Calculated properties

When monoclinic Ba2Si3O8 (P21) (+1.5% (001) biaxial strain) is calculated with DFT (r2SCAN), the longest distance from O to its first shell of neighbours is 1.672 Å and the strain normal to the (001) plane is -1.085 %.
We ran DFT (r2SCAN) on monoclinic AlInCu2O4 (P2/m) (+0.5% (100) biaxial strain) and found that its longest distance from O to its first shell of neighbours is 2.183 Å and its strain normal to the (100) plane is -0.515 %.
We ran hybrid DFT (HSE06) on Mg2VO3 (Immm) (-1% uniaxial strain along [010]) and found that its longest distance from O to its first shell of neighbours is 2.160 Å and its mean transverse strain is 0.198 %.
We ran hybrid DFT (HSE06) on orthorhombic In2O3 (Cmc21) and found that its longest distance from O to its first shell of neighbours is 2.094 Å.
When orthorhombic SO2Cl2 (Fdd2) (at p = 4 GPa) is calculated with HSE06+D3, the longest distance from O to its first shell of neighbours is 1.406 Å and the change in volume is -20.57 %.
When AgS2TaO7 (Cmcm) is calculated with r2SCAN+D3(BJ), the longest distance from O to its first shell of neighbours is 1.930 Å.
When orthorhombic Nb2Sr2O7 (Cmc21) (-4.5% (001) biaxial strain) is calculated with DFT (r2SCAN), the longest distance from O to its first shell of neighbours is 2.589 Å and the strain normal to the (001) plane is 5.719 %.
When orthorhombic Sc2CaO4 (Pnma) (at p = 20 GPa) is calculated with DFT (r2SCAN), the longest distance from O to its first shell of neighbours is 2.368 Å and the change in volume is -10.36 %.
We ran DFT (r2SCAN) on orthorhombic KAsHf2O6 (Amm2) (at p = 9 GPa) and found that its longest distance from O to its first shell of neighbours is 2.199 Å and its change in volume is -5.152 %.
We ran hybrid DFT (HSE06) on orthorhombic TaLiO3 (Pnma) (at p = 3 GPa) and found that its longest distance from O to its first shell of neighbours is 2.063 Å and its change in volume is -5.008 %.
We ran rVV10 on C20H17ClN2O4 (P1) (at 3 GPa) and found that its longest distance from O to its first shell of neighbours is 1.494 Å and its change in volume is -12.05 %.
We ran hybrid DFT (HSE06) on Mg2V2O7 (P-1) (-1.5% biaxial strain in the (001) plane) and found that its longest distance from O to its first shell of neighbours is 1.801 Å and its strain normal to the (001) plane is 1.808 %.
When B-Ta2O5 (C2/c) (-2% biaxial strain in the (100) plane) is calculated with hybrid DFT (HSE06), the longest distance from O to its first shell of neighbours is 2.140 Å and the strain normal to the (100) plane is 1.020 %.
When monoclinic NbTaK2O6 (Cm) ([001] axis strained by +2%, remaining dimensions unchanged) is calculated with DFT (r2SCAN) (remark: doubtful: two programs disagree under PBEsol), the longest distance from O to its first shell of neighbours is 2.210 Å.
We ran DFT (r2SCAN) on titanite-type CaGe2O5 (C2/c) (+1.2% (100) biaxial strain) and found that its longest distance from O to its first shell of neighbours is 1.954 Å and its strain normal to the (100) plane is -0.541 %.
We ran r2SCAN+D3(BJ) on RuO4 (C2/c) (-2% biaxial strain in the (001) plane) and found that its longest distance from O to its first shell of neighbours is 1.688 Å and its strain normal to the (001) plane is 1.053 %.